DFT results

formula & space group & case & method & remark & result \\
\hline
In$_{2}$TeSe & No. 166 & neutral In-site vacancy, 28-atom cell, from the pure elements & SCAN+rVV10 & doubtful: it includes the strain energy of another functional's geometry & defect formation energy 0.17 eV \\
CaPtSiGe$_{2}$ & No. 107 & substitutional La on the Ca site, 10% La & r²SCAN & - & mean distance from the doped site to its 18 nearest neighbours 3.378 Å; change in volume per atom 0.284 % \\
Sc$_{3}$BiSe$_{4}$TeS & No. 8 & - & LDA & doubtful: it includes the strain energy of another functional's geometry & energy of mixing from Bi4Se4TeS and Sc4Se4TeS in the C2/m structure 10.80 meV/atom \\
K$_{2}$NaFeO$_{3}$ & No. 67 & substitutional N on the O site (next to 1 Fe), 1 in 12 & HSE06 & - & lattice constant a 6.222 Å; lattice constant b 10.99 Å; lattice constant c 6.713 Å; mean distance from the doped site to its nearest neighbour 1.731 Å; change in volume per atom 0.294 % \\
Ni$_{4}$Cu$_{2}$Ag$_{2}$InSn$_{3}$ & No. 44 & - & r²SCAN & - & mean distance from Sn to its 6 nearest neighbours 2.622 Å \\
SrNi$_{2}$Al$_{9}$ & No. 191 & neutral Al-site vacancy (10-fold site), 24-atom cell, from the pure elements & PBEsol & - & defect formation energy 1.11 eV \\
Mg2Hf2Ti & I4/mmm & neutral Hf vacancy, 25-atom cell & r²SCAN & - & density of states within about 0.4 eV of the Fermi level 0.739 states/eV per atom \\
Na$_{2}$CdSiSe$_{2}$S$_{2}$ & No. 5 & - & HSE06 & - & energy of formation -0.93 eV per atom \\
Sc$_{2}$Ti$_{2}$MoAl$_{3}$ & No. 22 & - & PET-OMAD-S (machine-learned potential) & - & energy of mixing from Sc4MoAl3 and Ti4MoAl3 in the I4/mmm structure 20.60 meV/atom \\
BaMg$_{6}$Zn$_{4}$ & No. 187 & - & r²SCAN & - & density of states within about 0.4 eV of the Fermi level 0.384 states/eV per atom \\
Cd2ZnS2Se & P1 & In substituting for Cd (site 4 of 4), 1 in 8 & HSE06 & - & calculated widest gap near the Fermi level 1.484 eV; calculated gap between filled and empty levels 0.000 eV \\
Hf$_{2}$Zr$_{3}$MoN$_{6}$ & No. 157 & neutral Mo-on-Hf antisite, 36-atom cell & v2-sregTM & - & density of states within about 0.4 eV of the Fermi level 0.381 states/eV per atom \\
AuCu$_{3}$ & No. 194 & - & optB88-vdW & - & density of states within about 0.4 eV of the Fermi level 0.318 states/eV per atom \\
Mg$_{2}$YAg (110) surface & No. 216 & 12.4 Å film & rev-vdW-DF2 & - & work function 3.63 eV \\
L12 Pt$_{3}$Ag & No. 221 & substitutional Fe on the Ag site, 1 in 8 & mBEEF & doubtful: it includes the strain energy of another functional's geometry & substitution energy -1.57 eV \\
Rb$_{2}$TeBr$_{4}$I$_{2}$ & No. 87 & - & GW (G0W0 from PBEsol) & - & calculated band gap 3.10 eV \\
SrLa$_{2}$InN & No. 123 & neutral Sr-site vacancy, 30-atom cell & r2SCAN+D3(BJ)-ATM & - & density of states within about 0.4 eV of the Fermi level 0.541 states/eV per atom \\
Ba$_{3}$CaTeSe$_{3}$ & No. 38 & - & PET-MAD-S 1.6 (machine-learned potential) & - & transverse speed of sound in a polycrystal 2.227 km/s; elastic Debye temperature 223.9 K \\
Ru$_{3}$PtNi$_{2}$ (100) surface & No. 51 & 7.4 Å film & PBEsol & - & calculated band gap 0.00 eV \\
Ni$_{5}$Ge & No. 67 & - & PBEsol & - & net moment 0.10 μB per atom \\
ZrTaSi & P4/nmm & - & HSE03+SOC & - & density of states within about 0.4 eV of the Fermi level 0.372 states/eV per atom \\
PtAg2 & - & (10-11) film, about 11 Å thick ({511} on the underlying cubic axes) & PBEsol & - & work function 4.75 eV \\
SrMg$_{2}$In$_{6}$ (100) surface & No. 71 & 6.7 Å film & r²SCAN & - & mean distance to the nearest neighbour 2.925 Å; shortest distance between two atoms 2.759 Å \\
Cs$_{3}$KIn$_{6}$ & No. 119 & - & HSE06 & doubtful: it includes the strain energy of another functional's geometry & energy of mixing from Cs2In3 and K2In3 in the I4/mmm structure -3.981 meV/atom \\
SrYZn$_{2}$Ga$_{2}$ & No. 12 & substitutional La on the Sr site, 1 in 4 & HSE12s & - & density of states within about 0.4 eV of the Fermi level 0.357 states/eV per atom \\
In4GaTe5 & Immm & - & MACE-MPA-0 (machine-learned potential) & - & energy of formation -0.30 eV per atom \\
YCo$_{2}$Ga$_{2}$ (100) surface & No. 139 & 4.0 Å film & r²SCAN & doubtful & work function 4.01 eV \\
Ti2NbMo3N6 & R3 & C substituting for N (site 1 of 2), 1 in 24 & r²SCAN & - & density of states within about 0.4 eV of the Fermi level 0.334 states/eV per atom \\
PtPd$_{8}$ (001) surface & No. 139 & 7.8 Å film & BEEF-vdW & - & work function 5.35 eV \\
SnPtGe & No. 216 & neutral Ge-site vacancy, 24-atom cell & HSE06 & - & density of states within about 0.4 eV of the Fermi level 0.291 states/eV per atom \\
Ti$_{4}$Ni$_{3}$Ag$_{5}$Al$_{4}$ & No. 215 & - & vdW-DF2 & - & density of states within about 0.4 eV of the Fermi level 0.614 states/eV per atom; energy of mixing from TiAg2Al and TiNi2Al in the Fm-3m structure 55.40 meV/atom \\
rock-salt lithium iodide (110) surface & - & 8.4 Å film & PET-MAD-S 1.6 (machine-learned potential) & - & surface energy 0.20 J/m² \\